DFT results

CoNi5Al (I4mm) / GGA-PBEsol / average DOS within approximately ±0.2 eV of the Fermi level: 1.248 states/eV per atom / spin polarisation of the electronic states near the Fermi level: -66.30 % / maximum local spin moment: 1.683 μ_B
Sc2Ti2BiSb (I4mm) / GGA-PBEsol / average DOS within approximately ±0.2 eV of the Fermi level: 1.113 states/eV per atom / GH: 47.10 GPa / VRH-averaged elastic modulus E: 120.9 GPa / C11: 130.0 GPa / C12: 75.28 GPa / C13: 64.24 GPa
Ti2FeRuCo2Al2 (P-4m2) / PBEsol+SOC / average DOS within approximately ±0.2 eV of the Fermi level: 0.130 states/eV per atom
CoPt2PdGe4 (Pm) / r²SCAN / average DOS within approximately ±0.2 eV of the Fermi level: 0.305 states/eV per atom
Ti3STe5 (P3m1), ε_biax = +2% in the (0001) plane / r2SCAN+D3(BJ) / average DOS within approximately ±0.2 eV of the Fermi level: 0.416 states/eV per atom / total energy per atom referenced to zero strain: 6.316 meV/atom / average of the two in-plane principal stresses (tension taken as positive): 1.865 GPa
TiMn2 (Fd-3m), up-up-down-down antiferromagnetic order / DFT-LDA / average DOS within approximately ±0.2 eV of the Fermi level: 1.622 states/eV per atom / maximum local spin moment: 0.001 μ_B
Ti2W2Co2NiPt (Cmmm), +1% equibiaxial strain in (001), other strain components zero / r²SCAN / average DOS within approximately ±0.2 eV of the Fermi level: 0.907 states/eV per atom / total energy per atom referenced to zero strain: 4.019 meV/atom / average of the two in-plane principal stresses (tension taken as positive): 5.014 GPa
TaZr2Se4Te2 (P3m1) / rev-vdW-DF2 / average DOS within approximately ±0.2 eV of the Fermi level: 0.593 states/eV per atom
TiV4Mo (F-43m) / TPSS (remark: doubtful: the average over energy may be far from the value at the Fermi level itself, and can even change the other way) / average DOS within approximately ±0.2 eV of the Fermi level: 1.636 states/eV per atom
RuSn2 (P4/mmm) / r²SCAN / average DOS within approximately ±0.2 eV of the Fermi level: 0.474 states/eV per atom / average Fermi velocity: 2.828 10⁵ m/s / GH: 53.36 GPa / VRH-averaged elastic modulus E: 137.7 GPa / C11: 196.7 GPa / C12: 66.50 GPa
Ti5Al2C3 MAX phase, +2% equibiaxial strain in (11-20), other strain components zero / r2SCAN+rVV10 / average DOS within approximately ±0.2 eV of the Fermi level: 0.323 states/eV per atom
TaNi6Cd (P4/mmm), ε_biax = -1% in the (001) plane / LAK / average DOS within approximately ±0.2 eV of the Fermi level: 0.885 states/eV per atom / total energy per atom referenced to zero strain: 2.070 meV/atom / average of the two in-plane principal stresses (tension taken as positive): -1.875 GPa
Sr2InBi5 (I4/mmm), initial space group Fmmm, No. 69 / GGA-PBEsol / average DOS within approximately ±0.2 eV of the Fermi level: 0.559 states/eV per atom / E − E(I4/mmm): 0.00 meV/atom
LaPd3B (Pm-3m), with the lattice vectors of YbPd3B / r²SCAN / average DOS within approximately ±0.2 eV of the Fermi level: 0.808 states/eV per atom
Ta3Ru (P4/mmm), ε_biax = +0.75% in the (001) plane / r²SCAN / average DOS within approximately ±0.2 eV of the Fermi level: 0.378 states/eV per atom / average Fermi velocity: 6.166 10⁵ m/s / total energy per atom referenced to zero strain: 2.231 meV/atom / average of the two in-plane principal stresses (tension taken as positive): 2.998 GPa
HfCrIr2 (P2/m) / optB88-vdW / average DOS within approximately ±0.2 eV of the Fermi level: 0.794 states/eV per atom